Relaxed structures from a DFT study of interstitial C near the interface of amorphous SiO2 on amorphous InGaZnO4

They can include metastable forms and reference structures, such as a clean host or a free molecule. Learned potentials proposed many of the starting structures, and made any amorphous part.

A periodic cell (CGa20In20O150Si35Zn20), relaxed in r2SCAN:
246
Lattice="11 0 0 0 11 0 0 0 26.3236" pbc="T T T"
O 6.412 4.655 0.123
O 7.624 10.053 0.09
O 1.357 7.972 0.248
Si 9.299 10.06 0.158
O 7.001 1.973 0.279
O 4.562 2.822 0.535
O 9.846 0.496 0.571
Zn 9.003 2.146 0.558
Ga 6.348 0.325 0.679
O 1.894 2.632 0.772
O 2.375 10.636 0.772
In 5.115 6.115 0.91
O 2.606 5.25 1.168
O 9.841 8.944 1.247
C 1.365 5.243 1.332
O 6.221 7.883 1.335
Zn 3.474 3.527 1.934
In 8.537 7.351 1.962
Ga 0.701 8.538 1.98
In 1.76 0.994 2.114
O 8.998 3.266 2.194
O 0.94 4.682 2.45
O 6.298 10.887 2.442
O 4.572 5.301 2.71
Zn 5.239 9.125 2.659
O 2.348 8.025 2.873
Ga 10.558 3.521 3.047
O 10.669 7.263 3.079
O 0.812 10.164 3.082
O 6.016 2.737 3.197
O 3.844 10.428 3.288
O 0.418 1.97 3.371
O 3.172 2.203 3.378
Zn 7.86 2.34 3.445
Zn 3.67 6.834 3.709
O 8.084 8.434 3.719
Ga 5.772 4.439 3.825
Zn 7.55 10.258 3.864
In 5.056 1.005 3.951
O 7.207 5.564 4
Ga 2.399 9.565 3.955
Zn 0.695 5.929 4.213
O 8.671 0.776 4.26
O 5.15 8.006 4.302
In 10.75 0.518 4.72
O 10.366 4.435 4.657
In 9.883 8.133 4.833
O 2.467 6.011 4.965
Zn 6.845 7.287 5.002
Ga 2.645 2.111 5.177
O 6.25 10.758 5.264
O 1.829 0.486 5.359
O 4.859 4.505 5.444
O 7.334 3.044 5.588
In 8.422 4.844 5.564
O 2.698 8.929 5.654
O 10.604 9.748 5.791
O 4.356 1.798 5.882
Zn 5.043 9.227 5.929
O 8.655 6.889 5.994
O 0.255 6.944 6.071
O 1.956 3.469 6.265
Ga 3.253 4.899 6.3
In 7.984 1.148 6.376
O 10.17 1.757 6.37
Zn 10.952 3.538 6.461
Ga 1.985 7.455 6.507
Ga 5.696 3.397 6.725
O 6.261 7.865 6.976
In 2.054 10.402 7.19
O 9.538 4.697 7.39
O 3.101 6.315 7.458
Ga 10.059 6.585 7.521
O 8.235 10.422 7.495
Ga 4.56 0.876 7.647
O 6.194 1.726 7.626
O 6.687 4.826 7.626
O 4.298 10.058 7.56
Zn 10.101 9.753 7.687
O 4.079 3.817 7.897
Ga 7.568 8.757 7.92
O 1.628 8.543 8.137
O 2.797 1.189 8.154
O 9.277 8.067 8.349
Zn 10.396 1.56 8.402
Ga 2.452 2.952 8.431
Zn 5.706 6.533 8.382
O 8.537 2.149 8.495
O 0.404 10.92 8.466
O 0.606 3.192 8.715
Ga 8.002 3.952 8.655
O 0.425 6.099 8.764
Ga 6.853 1.394 9.43
In 2.327 6.912 9.4
O 4.386 7.575 9.508
Ga 10.81 4.621 9.638
O 6.877 9.037 9.62
O 5.056 0.651 9.697
In 4.793 9.554 9.75
O 6.647 3.236 9.931
Zn 4.863 4.041 9.854
O 8.979 4.849 9.967
Zn 0.975 9.62 9.983
O 3.149 2.977 10.235
O 6.306 6.044 10.415
O 3.518 5.497 10.579
O 2.874 10.074 10.758
O 10.34 10.304 10.838
O 7.69 0.643 10.887
In 8.399 9.573 10.923
In 3.183 1.079 10.992
O 1.406 7.968 11.07
Ga 7.95 5.811 11.227
O 0.566 4.934 11.304
Ga 4.804 6.685 11.32
O 9.786 2.48 11.404
Zn 2.387 4.216 11.526
O 8.976 7.277 11.664
Ga 10.598 0.864 11.821
In 7.753 2.62 11.824
O 1.298 1.564 11.96
O 4.785 8.457 12.046
In 0.158 6.882 12.332
O 5.715 2.486 12.351
Zn 10.585 3.812 12.585
O 7.623 4.612 12.591
In 2.713 8.906 12.735
O 7.599 9.434 12.845
O 3.618 1.087 13.076
O 4.594 5.692 13.078
O 9.941 0.03 13.399
O 2.207 6.838 13.373
Si 5.128 1.511 13.544
O 2.478 4.141 13.459
Ga 5.771 9.17 13.527
O 5.95 0.107 13.633
O 10.244 5.478 13.617
Zn 8.528 7.858 13.569
Zn 7.926 0.176 13.718
O 10.426 8.364 13.691
O 1.379 10.136 13.773
In 5.979 4.196 13.912
Si 3.136 5.6 13.889
In 1.909 2.006 13.993
O 8.23 2.077 13.998
O 10.869 2.675 14.12
Si 10.84 9.862 14.148
O 6.635 7.734 14.42
O 4.085 9.217 14.506
O 5.135 2.503 14.795
Si 9.479 2.537 14.954
Si 9.77 5.439 15.163
O 8.661 6.631 15.386
O 9.095 4.016 15.511
O 3.434 5.645 15.479
O 6.367 5.277 15.555
Si 7.008 6.711 15.636
O 10.334 10.01 15.703
O 2.088 2.003 15.976
O 0.051 5.68 16.1
Si 4.061 9.711 16.07
O 9.745 1.546 16.196
O 5.353 10.667 16.245
O 7.872 10.814 16.444
O 2.734 10.507 16.513
Si 9.484 0.016 16.642
Si 3.594 5.136 17.015
Si 2.451 0.992 17.149
O 4.373 3.746 17.076
O 6.687 7.383 17.068
O 4.277 8.485 17.085
Si 6.487 0.227 17.23
O 6.29 1.819 17.451
O 2.093 4.996 17.629
Si 0.576 5.546 17.611
Si 5.286 7.51 17.882
O 3.76 1.421 18.024
Si 4.924 2.545 17.979
O 4.461 6.131 17.965
O 1.247 0.909 18.228
O 0.534 7.045 18.23
O 9.883 10.797 18.182
O 10.594 4.594 18.48
O 6.441 10.523 18.684
Si 10.879 0.752 19.044
O 10.076 2.138 19.255
O 5.731 8.087 19.339
O 5.26 3.129 19.463
O 2.538 8.195 19.539
Si 1.096 7.462 19.672
Si 10.299 3.646 19.756
Si 5.856 9.626 19.885
O 4.329 9.998 20.31
O 3.029 4.115 20.44
O 0.093 8.483 20.422
O 0.176 0.113 20.489
O 9.031 4.183 20.622
O 1.275 6.134 20.569
Si 4.6 3.9 20.707
O 0.56 3.626 20.764
Si 3.265 8.898 20.814
O 5.208 5.391 20.94
Si 1.696 4.688 21.121
O 6.747 9.844 21.207
Si 0.527 9.777 21.309
O 3.933 7.706 21.696
O 2.11 9.658 21.652
O 4.775 3.041 22.068
Si 4.945 6.509 22.08
Si 8.622 4.052 22.184
O 7.373 3.055 22.311
O 6.37 7.128 22.437
O 1.869 4.846 22.723
O 10.755 9.789 22.706
Si 6.719 10.414 22.742
O 6.011 0.868 22.817
Si 6.008 2.465 22.94
O 8.264 5.462 22.886
O 9.877 3.485 23.039
O 8.81 8.04 23.007
O 8.285 10.622 23.163
Si 7.701 6.911 23.301
O 4.302 5.747 23.392
Si 9.389 9.485 23.473
O 5.992 9.41 23.743
Si 2.845 5.284 23.92
O 5.841 2.958 24.472
Si 10.335 3.832 24.545
O 2.193 6.637 24.646
O 10.432 5.455 24.817
O 0.62 2.898 24.858
O 7.34 6.937 24.911
O 2.874 9.441 24.892
O 2.826 1.239 25.02
O 2.913 4.028 24.951
O 9.759 9.471 25.043
Si 2.122 2.662 25.489
O 9.084 3.543 25.578
Si 2.648 7.97 25.553
In 6.072 8.674 25.601
Si 3.234 10.818 25.761
O 4.16 7.542 26.048
Si 5.905 3.111 26.082
Zn 0.567 6.172 26.108
O 4.867 10.643 26.105
In 8.436 5.496 26.179

A periodic cell (CGa20In20O150Si35Zn20, charge +2), relaxed in HSE06:
246
Lattice="11 0 0 0 11 0 0 0 26.3236" pbc="T T T"
Si 9.348 9.948 0.089
O 7.673 9.908 0.19
O 6.897 1.857 0.279
O 1.614 7.794 0.315
O 9.86 0.386 0.468
O 4.835 3.651 0.48
Zn 8.954 2.018 0.615
Ga 6.376 0.173 0.731
O 2.235 2.634 0.734
O 2.287 10.671 0.691
In 5.474 5.753 0.819
O 6.882 7.263 1.024
O 0.827 5.168 1.148
O 9.682 5.704 1.063
O 9.946 8.804 1.135
C 10.691 5.018 1.599
Zn 3.546 3.526 1.948
Ga 0.705 8.58 1.976
In 1.763 1.013 2.128
In 8.625 7.421 2.105
O 8.744 2.985 2.265
O 6.174 10.916 2.505
O 4.384 5.324 2.552
Ga 10.304 3.568 2.967
O 2.22 8.209 2.978
O 0.64 10.265 3.057
O 5.782 2.84 3.218
O 10.557 7.326 3.177
Zn 4.973 9.462 3.19
O 0.305 2.059 3.25
O 3.477 10.727 3.251
O 3.026 2.37 3.442
Zn 7.61 2.355 3.609
Zn 3.453 6.845 3.572
Ga 5.567 4.564 3.832
O 8.008 8.537 3.771
In 4.861 1.141 4.002
O 7.07 5.607 3.964
Zn 7.389 10.328 4.04
Ga 2.153 9.754 4.084
O 4.971 7.896 4.244
Zn 0.472 5.951 4.353
O 8.497 0.811 4.458
O 10.194 4.448 4.628
In 10.632 0.646 4.674
O 2.312 5.807 4.707
In 9.772 8.264 4.921
Zn 6.725 7.351 4.979
O 5.729 10.515 5.048
Ga 2.535 2.2 5.243
O 1.729 0.554 5.357
O 4.757 4.618 5.476
O 7.22 3.1 5.594
In 8.266 4.919 5.589
O 2.616 9.005 5.706
O 10.663 9.843 5.766
O 4.271 1.904 5.928
O 8.552 6.945 5.965
O 0.161 7.024 6.095
Zn 4.767 9.104 6.073
Ga 3.094 5.013 6.206
O 1.861 3.546 6.322
O 10.187 1.835 6.396
Zn 10.865 3.642 6.483
In 8.073 1.377 6.555
Ga 1.792 7.649 6.647
Ga 5.559 3.467 6.761
O 6.162 7.905 6.977
O 8.143 10.417 7.195
In 1.929 10.535 7.255
O 9.457 4.788 7.367
O 2.911 6.405 7.365
O 6.127 1.762 7.649
O 6.643 4.869 7.609
Ga 9.954 6.643 7.556
Zn 10 9.87 7.643
Ga 4.477 0.922 7.695
O 4.15 10.119 7.651
O 4.01 3.924 7.926
Ga 7.467 8.856 7.883
O 2.706 1.303 8.107
O 1.539 8.663 8.218
O 9.181 8.166 8.286
Zn 5.71 6.577 8.43
Zn 10.399 1.689 8.525
O 8.508 2.242 8.509
Ga 2.398 3.056 8.455
O 0.282 10.99 8.51
Ga 7.92 4.021 8.698
O 0.556 3.308 8.755
O 0.349 6.202 8.78
In 2.282 6.965 9.428
Ga 6.674 1.49 9.501
O 4.329 7.616 9.481
O 6.822 9.217 9.576
O 4.931 0.719 9.717
Ga 10.764 4.727 9.677
In 4.704 9.597 9.794
O 6.573 3.321 9.94
Zn 4.774 4.074 9.88
O 8.933 4.915 9.963
Zn 0.889 9.66 10.072
O 3.076 3.008 10.256
O 6.303 6.157 10.421
O 3.48 5.55 10.578
O 7.624 0.732 10.844
O 2.817 10.127 10.791
O 10.27 10.375 10.902
In 8.315 9.702 10.951
In 3.11 1.127 11.065
O 1.378 7.987 11.099
O 0.525 4.991 11.33
Ga 7.927 5.857 11.261
Ga 4.779 6.723 11.33
O 9.762 2.493 11.454
Zn 2.342 4.276 11.543
O 8.966 7.301 11.691
Ga 10.576 0.895 11.942
In 7.75 2.619 11.896
O 1.268 1.61 12.036
O 4.767 8.504 12.023
O 5.713 2.493 12.343
In 0.136 6.92 12.385
Zn 10.563 3.843 12.623
O 7.588 4.623 12.581
In 2.708 8.916 12.765
O 7.588 9.507 12.868
O 3.606 1.145 13.106
O 4.585 5.721 13.059
O 2.212 6.868 13.39
O 9.926 0.039 13.495
O 2.475 4.184 13.468
Ga 5.773 9.197 13.525
Si 5.126 1.546 13.55
Zn 8.525 7.912 13.568
O 5.937 0.143 13.674
O 10.242 5.501 13.655
O 10.419 8.387 13.739
O 1.378 10.137 13.756
Zn 7.908 0.181 13.947
In 5.969 4.241 13.917
Si 3.143 5.633 13.898
In 1.923 2.091 14.047
O 8.246 2.105 14.053
O 10.872 2.7 14.153
Si 10.861 9.873 14.198
O 6.657 7.743 14.387
O 4.11 9.207 14.498
O 5.14 2.556 14.78
Si 9.497 2.568 15.009
Si 9.785 5.473 15.207
O 8.676 6.66 15.411
O 6.389 5.308 15.544
O 3.481 5.647 15.473
O 9.13 4.045 15.569
Si 7.029 6.739 15.621
O 10.439 10.029 15.769
O 2.104 2.016 16.014
O 0.07 5.736 16.127
Si 4.098 9.682 16.067
O 9.778 1.566 16.237
O 5.439 10.561 16.265
O 7.95 10.801 16.398
O 2.797 10.523 16.471
Si 9.558 0.03 16.677
Si 3.643 5.126 17.005
O 6.691 7.429 17.034
Si 2.508 0.982 17.148
O 4.421 3.736 17.064
O 4.248 8.445 17.075
Si 6.563 0.185 17.215
O 6.345 1.777 17.373
O 2.14 4.992 17.605
Si 0.639 5.576 17.616
Si 4.997 2.517 17.92
Si 5.299 7.506 17.858
O 3.831 1.403 17.998
O 4.511 6.11 17.958
O 1.33 0.838 18.241
O 9.919 10.813 18.224
O 0.644 7.065 18.257
O 10.668 4.621 18.494
O 6.572 10.522 18.687
Si 10.972 0.721 19.069
O 10.219 2.131 19.276
O 5.772 8.087 19.302
O 5.391 3.076 19.399
O 2.677 8.211 19.558
Si 10.415 3.644 19.744
Si 1.245 7.466 19.682
Si 5.962 9.608 19.86
O 4.458 10.018 20.324
O 3.135 4.001 20.38
O 0.289 0.08 20.511
O 1.48 6.126 20.544
O 0.253 8.454 20.486
Si 4.71 3.825 20.632
O 9.123 4.128 20.62
O 0.654 3.668 20.774
Si 3.418 8.898 20.826
O 5.273 5.331 20.863
Si 1.855 4.667 21.069
O 6.852 9.741 21.194
Si 0.693 9.766 21.337
O 4.128 7.702 21.69
O 2.273 9.647 21.686
O 4.918 2.962 21.989
Si 5.113 6.464 21.991
Si 8.794 3.901 22.172
O 6.604 6.988 22.265
O 7.502 2.985 22.366
O 2.096 4.843 22.666
Si 6.848 10.315 22.718
O 6.126 0.762 22.797
O 9.042 7.982 22.773
O 10.942 9.793 22.755
Si 6.108 2.357 22.883
O 10.048 3.241 22.957
O 8.523 5.331 22.962
Si 7.943 6.864 23.103
O 8.424 10.556 23.075
O 4.544 5.712 23.353
Si 9.525 9.425 23.375
O 6.211 9.294 23.772
Si 3.09 5.218 23.852
O 5.864 2.837 24.415
Si 10.625 3.467 24.441
O 0.919 2.577 24.743
O 10.758 5.113 24.686
O 2.49 6.558 24.665
O 7.679 6.917 24.725
O 3.072 3.965 24.877
O 3.058 9.309 24.965
O 9.724 9.305 24.977
O 3.183 1.174 25.057
Si 2.393 2.565 25.435
In 8.725 5.241 25.445
O 9.4 3.209 25.485
Si 2.936 7.853 25.649
In 6.33 8.459 25.592
Zn 0.804 6.232 25.773
Si 3.339 10.71 25.813
Si 6.117 3.143 25.963
O 6.965 4.537 26.164
O 4.434 7.397 26.183
O 4.921 10.456 26.233

A periodic cell (CGa20In20O150Si35Zn20, charge +2), relaxed in HSE06:
246
Lattice="11 0 0 0 11 0 0 0 26.3236" pbc="T T T"
Si 9.396 9.991 0.093
O 4.844 10.472 0.064
O 6.916 1.859 0.272
O 1.817 7.77 0.251
O 7.715 9.919 0.265
O 9.893 0.446 0.424
O 4.876 3.675 0.472
Zn 8.979 2.071 0.602
O 2.262 2.604 0.743
O 2.136 10.521 0.677
Ga 6.378 0.182 0.757
In 5.577 5.757 0.842
O 7.001 7.261 1.015
C 10.911 5.437 1.138
O 9.627 5.656 1.073
O 10.134 8.891 1.103
Ga 1.091 9.038 1.558
Zn 3.621 3.538 1.949
O 0.369 4.744 2.086
In 8.721 7.523 2.124
In 1.806 1.082 2.19
O 8.809 3.055 2.257
O 4.386 5.377 2.529
O 6.189 10.993 2.538
O 2.163 8.303 2.898
O 0.69 10.415 3.004
Ga 10.302 3.531 3.121
O 5.777 2.906 3.207
Zn 4.985 9.529 3.2
O 3.459 10.786 3.218
O 10.332 7.182 3.339
O 0.361 2.096 3.376
O 3.053 2.428 3.455
Zn 3.389 6.924 3.513
Zn 7.61 2.433 3.589
O 7.957 8.607 3.791
Ga 5.534 4.623 3.854
In 4.867 1.193 4.01
O 7.033 5.644 4.016
Ga 2.125 9.79 4.081
Zn 7.388 10.39 4.102
O 4.929 7.937 4.202
O 8.501 0.891 4.444
Zn 0.426 5.959 4.352
In 10.631 0.65 4.709
O 10.141 4.439 4.717
O 2.278 5.922 4.715
Zn 6.689 7.405 4.954
In 9.715 8.26 4.97
O 5.686 10.548 5.052
Ga 2.521 2.226 5.257
O 1.75 0.563 5.371
O 4.713 4.639 5.486
O 7.192 3.127 5.602
In 8.216 4.974 5.649
O 2.598 9.007 5.684
O 10.69 9.837 5.748
O 4.265 1.94 5.934
O 8.483 6.994 6.066
Zn 4.726 9.12 6.065
Ga 3.051 5.058 6.177
O 0.122 7.024 6.15
O 1.844 3.586 6.306
O 10.186 1.835 6.431
Zn 10.839 3.66 6.534
In 8.064 1.411 6.559
Ga 1.765 7.655 6.634
Ga 5.528 3.48 6.767
O 6.112 7.932 6.966
O 8.142 10.401 7.088
In 1.922 10.543 7.264
O 9.425 4.811 7.419
O 2.883 6.413 7.375
O 6.625 4.88 7.617
Ga 9.933 6.675 7.61
Zn 9.991 9.892 7.627
O 4.123 10.139 7.649
Ga 4.463 0.94 7.701
O 6.12 1.763 7.656
Ga 7.456 8.866 7.842
O 4.009 3.928 7.953
O 2.69 1.327 8.098
O 1.536 8.671 8.218
O 9.169 8.215 8.334
Zn 5.691 6.587 8.418
Zn 10.39 1.694 8.547
O 8.497 2.247 8.519
Ga 2.396 3.075 8.473
O 0.271 10.996 8.515
Ga 7.911 4.031 8.71
O 0.549 3.326 8.751
O 0.323 6.225 8.833
In 2.275 6.97 9.429
Ga 6.657 1.496 9.51
O 4.323 7.618 9.48
O 6.809 9.261 9.532
O 4.913 0.728 9.721
Ga 10.751 4.73 9.698
In 4.691 9.602 9.78
O 6.564 3.326 9.949
Zn 4.767 4.079 9.886
O 8.923 4.891 10.001
Zn 0.881 9.653 10.07
O 3.066 3.009 10.273
O 6.304 6.17 10.425
O 3.474 5.554 10.584
O 7.62 0.733 10.842
O 2.811 10.125 10.785
In 8.308 9.696 10.917
O 10.265 10.368 10.903
In 3.106 1.123 11.074
O 1.38 7.985 11.11
O 0.525 4.978 11.347
Ga 7.918 5.855 11.277
Ga 4.776 6.723 11.33
O 9.765 2.481 11.46
Zn 2.345 4.28 11.557
O 8.97 7.293 11.691
Ga 10.577 0.882 11.947
In 7.753 2.623 11.895
O 1.267 1.598 12.048
O 4.763 8.502 12.024
O 5.719 2.478 12.349
In 0.135 6.907 12.387
Zn 10.569 3.825 12.635
O 7.578 4.619 12.593
In 2.707 8.905 12.763
O 7.581 9.501 12.837
O 3.61 1.133 13.113
O 4.585 5.715 13.06
O 2.211 6.858 13.398
O 9.928 0.025 13.499
O 2.48 4.174 13.479
Ga 5.776 9.189 13.521
Si 5.13 1.535 13.557
Zn 8.528 7.918 13.557
O 5.941 0.132 13.688
O 10.237 5.487 13.657
O 10.421 8.374 13.741
O 1.381 10.126 13.757
Zn 7.915 0.175 13.913
In 5.963 4.234 13.925
Si 3.146 5.627 13.904
In 1.927 2.08 14.055
O 8.252 2.096 14.056
O 10.876 2.684 14.166
Si 10.867 9.859 14.199
O 6.676 7.743 14.384
O 4.117 9.186 14.502
O 5.14 2.547 14.786
Si 9.499 2.552 15.02
Si 9.789 5.461 15.211
O 8.684 6.649 15.422
O 6.39 5.309 15.546
O 3.494 5.639 15.477
O 9.139 4.032 15.581
Si 7.04 6.735 15.621
O 10.451 10.012 15.771
O 2.112 2.004 16.022
O 0.083 5.731 16.121
Si 4.105 9.659 16.07
O 9.774 1.544 16.245
O 5.45 10.53 16.275
O 7.96 10.765 16.417
O 2.808 10.508 16.467
Si 9.566 0.004 16.681
Si 3.658 5.113 17.005
O 6.695 7.43 17.03
Si 2.522 0.964 17.148
O 4.431 3.72 17.064
O 4.243 8.425 17.086
Si 6.573 0.158 17.221
O 6.359 1.753 17.36
O 2.155 4.987 17.604
Si 0.648 5.557 17.608
Si 5.015 2.497 17.909
Si 5.307 7.491 17.858
O 3.848 1.385 17.995
O 4.531 6.09 17.961
O 1.351 0.813 18.247
O 9.943 10.771 18.224
O 0.634 7.032 18.28
O 10.684 4.576 18.463
O 6.571 10.512 18.703
Si 10.99 0.684 19.067
O 10.222 2.087 19.26
O 5.781 8.067 19.306
O 5.422 3.053 19.386
O 2.678 8.16 19.578
Si 10.435 3.601 19.714
Si 1.238 7.429 19.705
Si 5.961 9.588 19.867
O 3.17 4.022 20.331
O 4.453 9.984 20.326
O 0.314 0.053 20.512
O 0.257 8.431 20.508
Si 4.74 3.822 20.604
O 9.147 4.097 20.584
O 1.457 6.093 20.578
O 0.69 3.61 20.728
O 5.33 5.319 20.835
Si 3.426 8.855 20.835
Si 1.872 4.624 21.044
O 6.839 9.713 21.21
Si 0.711 9.745 21.348
O 4.14 7.662 21.705
O 2.288 9.608 21.702
O 4.918 2.967 21.973
Si 5.141 6.43 21.981
Si 8.818 3.892 22.137
O 6.613 6.991 22.286
O 7.5 3.017 22.356
O 2.129 4.74 22.643
O 9.052 8.014 22.732
Si 6.869 10.334 22.713
O 6.138 0.775 22.759
O 10.97 9.798 22.773
Si 6.115 2.369 22.864
O 10.061 3.202 22.916
O 8.584 5.344 22.891
O 8.452 10.59 23.021
Si 7.991 6.86 23.058
O 4.575 5.63 23.317
Si 9.532 9.449 23.355
Si 3.133 5.11 23.819
O 6.26 9.36 23.831
O 5.861 2.815 24.406
Si 10.639 3.457 24.396
O 10.825 5.088 24.616
O 0.905 2.532 24.748
O 2.553 6.442 24.659
O 7.758 6.908 24.685
O 3.101 3.859 24.852
O 3.151 9.259 24.914
O 9.679 9.334 24.963
O 3.107 1.073 25.11
Si 2.373 2.502 25.434
O 9.405 3.219 25.438
In 8.795 5.258 25.426
Si 3.08 7.768 25.545
In 6.482 8.417 25.583
Si 3.309 10.617 25.838
Si 6.146 3.15 25.943
Zn 0.935 6.088 25.891
O 7.008 4.538 26.117
O 4.583 7.343 26.064

A periodic cell (CGa20In20O150Si35Zn20, charge +1, net moment 1 μB), relaxed in HSE06:
246
Lattice="11 0 0 0 11 0 0 0 26.3236" pbc="T T T"
O 7.627 9.96 0.134
Si 9.304 10.005 0.102
O 6.837 1.934 0.341
O 1.525 7.827 0.29
O 9.785 0.451 0.501
O 4.705 3.691 0.518
Zn 8.923 2.102 0.614
Ga 6.325 0.215 0.671
O 2.096 2.574 0.709
O 2.246 10.638 0.672
In 5.34 5.82 0.833
O 10.786 5.398 0.939
O 6.643 7.434 1.083
O 9.901 8.868 1.151
C 0.523 4.814 1.803
Zn 3.277 3.695 1.928
O 1.741 5.094 1.866
In 8.55 7.423 2.009
Ga 0.691 8.545 1.972
In 1.82 0.963 2.139
O 8.906 3.14 2.26
O 6.168 10.899 2.447
O 4.415 5.356 2.631
O 2.258 8.181 2.944
Ga 10.528 3.525 2.972
O 10.584 7.285 3.12
Zn 5.001 9.443 3.111
O 0.658 10.205 3.069
O 5.915 2.818 3.227
O 3.499 10.72 3.234
O 0.39 1.962 3.32
O 3.088 2.38 3.416
Zn 7.749 2.404 3.559
Zn 3.49 6.846 3.592
O 8.031 8.533 3.723
Ga 5.608 4.528 3.812
In 4.914 1.151 3.948
O 7.095 5.593 3.964
Zn 7.419 10.334 3.961
Ga 2.193 9.707 4.06
O 5.009 7.935 4.246
Zn 0.545 5.961 4.327
O 8.534 0.817 4.411
O 10.299 4.436 4.624
In 10.662 0.581 4.692
O 2.353 6.046 4.946
Zn 6.758 7.342 4.947
In 9.797 8.223 4.854
O 5.803 10.559 5.03
Ga 2.558 2.163 5.204
O 1.763 0.515 5.364
O 4.782 4.575 5.46
In 8.357 4.915 5.515
O 7.288 3.114 5.617
O 2.663 8.981 5.686
O 10.65 9.795 5.756
O 4.292 1.873 5.899
O 8.568 6.94 5.939
Zn 4.827 9.13 6.017
O 0.167 7.016 6.09
O 1.89 3.532 6.268
Ga 3.166 4.963 6.285
O 10.207 1.809 6.394
In 8.087 1.349 6.52
Zn 10.899 3.619 6.476
Ga 1.893 7.522 6.535
Ga 5.62 3.455 6.739
O 6.181 7.899 6.966
O 8.174 10.416 7.227
In 1.97 10.463 7.233
O 9.464 4.773 7.352
O 2.997 6.362 7.449
Ga 9.986 6.634 7.54
Ga 4.493 0.917 7.638
O 6.147 1.749 7.627
O 6.62 4.862 7.646
Zn 10.033 9.815 7.628
O 4.203 10.106 7.624
O 4.018 3.869 7.905
Ga 7.489 8.838 7.866
O 2.724 1.256 8.103
O 1.572 8.595 8.151
O 9.191 8.134 8.292
Zn 5.699 6.577 8.41
Zn 10.412 1.64 8.483
O 8.52 2.22 8.497
Ga 2.412 3.003 8.458
O 0.315 10.944 8.493
O 0.572 3.273 8.732
Ga 7.945 4.01 8.665
O 0.362 6.169 8.776
In 2.295 6.963 9.408
Ga 6.707 1.472 9.47
O 4.353 7.619 9.508
O 6.841 9.2 9.562
O 4.958 0.712 9.707
Ga 10.781 4.694 9.664
In 4.728 9.602 9.756
O 6.597 3.299 9.935
Zn 4.801 4.068 9.853
O 8.951 4.877 9.961
Zn 0.915 9.644 10.037
O 3.097 2.992 10.252
O 6.318 6.143 10.423
O 3.506 5.536 10.569
O 7.641 0.718 10.837
O 2.839 10.112 10.781
In 8.335 9.687 10.919
O 10.291 10.355 10.884
In 3.147 1.11 11.056
O 1.389 7.978 11.088
Ga 7.943 5.838 11.243
O 0.544 4.966 11.32
Ga 4.793 6.72 11.32
O 9.781 2.477 11.445
Zn 2.37 4.271 11.533
O 8.986 7.276 11.68
Ga 10.598 0.878 11.915
In 7.761 2.624 11.857
O 1.292 1.581 12.026
O 4.774 8.486 12.046
O 5.733 2.487 12.351
In 0.145 6.901 12.363
Zn 10.579 3.825 12.613
O 7.607 4.614 12.577
In 2.719 8.902 12.755
O 7.593 9.485 12.834
O 3.627 1.136 13.106
O 4.597 5.709 13.065
O 2.221 6.853 13.383
O 9.944 0.023 13.469
O 2.49 4.17 13.462
Zn 8.532 7.896 13.549
Ga 5.782 9.187 13.526
Si 5.147 1.538 13.556
O 10.252 5.484 13.643
O 5.955 0.13 13.669
O 10.425 8.366 13.721
O 1.387 10.109 13.767
Zn 7.928 0.177 13.857
In 5.987 4.231 13.911
Si 3.154 5.621 13.897
In 1.937 2.078 14.033
O 8.261 2.089 14.028
O 10.887 2.683 14.145
Si 10.862 9.851 14.185
O 6.685 7.759 14.411
O 4.124 9.206 14.511
O 5.163 2.546 14.788
Si 9.507 2.544 14.991
Si 9.793 5.45 15.193
O 8.69 6.638 15.412
O 6.39 5.311 15.537
O 3.476 5.639 15.478
O 9.135 4.022 15.551
Si 7.046 6.734 15.632
O 10.399 10 15.746
O 2.122 2.009 16.002
O 0.082 5.704 16.111
Si 4.111 9.693 16.073
O 9.781 1.538 16.217
O 5.424 10.612 16.269
O 7.93 10.803 16.448
O 2.796 10.513 16.478
Si 9.541 0.007 16.671
Si 3.64 5.135 17.015
Si 2.511 0.978 17.143
O 4.414 3.743 17.088
O 6.713 7.409 17.055
O 4.287 8.466 17.091
Si 6.544 0.206 17.244
O 6.337 1.799 17.429
O 2.137 5.013 17.62
Si 0.623 5.565 17.612
Si 5.319 7.509 17.875
O 3.821 1.406 18.01
Si 4.978 2.53 17.963
O 4.513 6.122 17.96
O 1.327 0.834 18.226
O 0.585 7.058 18.244
O 9.935 10.776 18.207
O 10.652 4.6 18.476
O 6.514 10.529 18.709
Si 10.968 0.71 19.047
O 10.199 2.111 19.217
O 5.777 8.086 19.326
O 5.328 3.088 19.451
O 2.608 8.182 19.561
Si 10.371 3.616 19.721
Si 1.161 7.463 19.68
Si 5.911 9.615 19.887
O 4.389 9.985 20.319
O 3.09 4.085 20.397
O 0.28 0.096 20.497
O 0.175 8.476 20.458
O 9.053 4.057 20.557
O 1.349 6.127 20.555
Si 4.654 3.855 20.682
O 0.606 3.64 20.759
Si 3.349 8.868 20.83
O 5.274 5.338 20.924
Si 1.769 4.678 21.079
O 6.78 9.799 21.226
Si 0.629 9.771 21.329
O 4.048 7.675 21.695
O 2.204 9.619 21.689
O 4.799 2.985 22.044
Si 8.689 3.95 22.122
Si 5.053 6.466 22.053
O 7.374 3.064 22.342
O 6.492 7.056 22.41
O 1.983 4.846 22.676
O 10.859 9.823 22.73
O 6.062 0.824 22.838
O 8.468 5.42 22.756
O 8.943 8.038 22.829
Si 6.778 10.375 22.752
Si 6.022 2.42 22.933
O 9.91 3.283 22.955
O 8.353 10.608 23.112
Si 7.894 6.863 23.155
O 4.434 5.696 23.378
Si 9.457 9.472 23.398
O 6.113 9.369 23.798
Si 2.974 5.218 23.867
Si 10.444 3.602 24.436
O 5.805 2.899 24.47
O 10.569 5.244 24.635
O 2.373 6.577 24.645
O 0.736 2.693 24.754
O 7.649 6.885 24.781
O 2.942 3.968 24.891
O 2.979 9.328 24.919
O 2.986 1.177 24.985
O 9.724 9.385 24.99
Si 2.219 2.569 25.412
O 9.246 3.35 25.516
Si 2.84 7.879 25.618
In 6.277 8.464 25.569
Zn 0.681 6.302 25.733
Si 3.253 10.737 25.76
In 8.729 5.39 25.906
Si 6.021 3.211 26.032
O 4.325 7.416 26.136
O 4.841 10.563 26.17
O 6.859 4.608 26.275
